Simulation summary

(001)-oriented monoclinic HfO2 after surface hydroxylation (7.6 × 10¹⁴ OH/cm² in bridging sites), O atom (bonded to H and C, and to Hf of the surface; donating an H bond to O) of intact adsorbed iPrOH, surface concentration Γ = 0.95 nm⁻² by HSE06 ΔSCF on r2SCAN+rVV10 geometries (remark: its lab check passed, but had no case like this) -> O 1s core-level binding energy (CLBE, from the surface's pre-adsorption vacuum level, aligned to one measured peak) 538.37 eV, O 1s binding energy shift relative to the substrate peak 3.06 eV
bare Ru(0001), O atom (bonded to C and Hf) of intact adsorbed Hf(OtBu)4, coverage 0.63 per nm² by PBEsol ΔSCF on r2SCAN+rVV10 geometries (remark: its lab check passed, but had no case like this) -> O 1s binding energy (referenced to the Fermi level, calibrated to one measured line) 530.95 eV
(101) facet of SiO2 in the α-cristobalite phase capped with 4.9 OCH3 per nm², surface O atom (bonded to H and Si; donating an H bond to S; 1.3 Å below the adsorbate-free surface's top heavy atom) beside reacted EtSH (split into C3H8S (with CH3 from the slab, with no bond to the surface) and H (on O)), surface concentration Γ = 0.61 nm⁻² by HSE06 ΔSCF on r2SCAN+rVV10 geometries (remark: its lab check passed, but had no case like this; other products may be lower) -> O 1s core-level binding energy (CLBE, from the surface's pre-adsorption vacuum level, aligned to one measured peak) 536.50 eV, O 1s binding energy shift relative to the substrate peak -0.30 eV
hydroxylated α-Al2O3(0001), with 15.3 bridging OH per nm², surface O atom (bonded to 2 Al, and to Co of the adsorbate; accepting an H bond from O; 0.1 Å below the adsorbate-free surface's top heavy atom) beside the adsorbed product of the step O-H* + CoCp2 → O-Co(C5H5)* + CpH, coverage 0.73 per nm² by HSE06 ΔSCF on r2SCAN+rVV10 geometries (remark: its lab check passed, but had no case like this; the program warned about the relaxation's electronic state; the product may have lower forms) -> O 1s core-level binding energy (CLBE, from the surface's pre-adsorption vacuum level, aligned to one measured peak) 533.03 eV, O 1s binding energy shift relative to the substrate peak -1.13 eV
hydroxylated hexagonal La2O3(0001), with 10.0 OH per nm², surface O atom (bonded to 3 La, and to Si of the adsorbate; 0.1 Å below the adsorbate-free surface's top heavy atom) beside reacted SiH2I2 (split into H2ISi (on O) and I (on La)), coverage 0.83 per nm² by PBEsol ΔSCF on r2SCAN+rVV10 geometries (remark: its lab check passed, but had no case like this; one of several forms of this termination; the surface is metastable, as it has a lower form; other products may be lower; a little less sure, as it converged slowly) -> O 1s core-level binding energy (CLBE, from the surface's pre-adsorption vacuum level, aligned to one measured peak) 534.00 eV
hydroxylated wurtzite ZnO(0001) (5.6 bridging OH/nm²), surface O atom (bonded to Zn, and to Hf of the adsorbate; accepting an H bond from O; 0.6 Å above the adsorbate-free surface's top heavy atom) beside intact adsorbed HfCl4, surface concentration Γ = 0.92 nm⁻² by r2SCAN ΔSCF on r2SCAN+rVV10 geometries (remark: its lab check passed, but had no case like this; the slab has an unscreened polarization field; the slab's own field lowers the top's lines by roughly 0.2 eV against the substrate's; a bond of the surface opens) -> O 1s core-level binding energy (CLBE, from the surface's pre-adsorption vacuum level, aligned to one measured peak) 533.37 eV, O 1s binding energy shift relative to the substrate peak 0.09 eV, initial-state component of the O 1s binding energy shift with respect to the substrate line -0.17 eV
clean β-Ga2O3(010) surface, surface O atom (bonded to Ga, and to C of the adsorbate; 0.2 Å above the adsorbate-free surface's top heavy atom) beside intact adsorbed acetylacetone (enol), surface concentration Γ = 0.73 nm⁻² by PBEsol ΔSCF on r2SCAN+rVV10 geometries (remark: its lab check passed, but had no case like this; the surface is metastable, as it has a lower form; at best metastable, as a reacted form is lower; a bond of the surface opens) -> O 1s core-level binding energy (CLBE, from the surface's pre-adsorption vacuum level, aligned to one measured peak) 536.82 eV, O 1s binding energy shift relative to the substrate peak 0.40 eV
bare monoclinic-phase ZrO2 (-111) substrate, surface O atom (bonded to 2 Zr, and to Si of the adsorbate; level with the adsorbate-free surface's top heavy atom) beside intact adsorbed SiCl4, surface concentration Γ = 0.75 nm⁻² by PBEsol ΔSCF on r2SCAN+rVV10 geometries (remark: its lab check passed, but had no case like this; at best metastable, as a reacted form is lower) -> O 1s core-level binding energy (CLBE, from the surface's pre-adsorption vacuum level, aligned to one measured peak) 535.71 eV, O 1s binding energy shift relative to the substrate peak 0.37 eV